Simulation summary

## Cu2GaAlS4 (I-4), biaxially strained by +1.5% in the (001) plane
DFT (PBE) results
lattice parameter along the a axis: 5.453 Å
length of lattice vector c: 10.44 Å
density: 3.767 g/cm³
nearest-neighbor distance averaged over all atoms: 2.311 Å
minimum first-shell distance around S: 2.294 Å
relative change in the (001) interplanar spacing: -1.777 %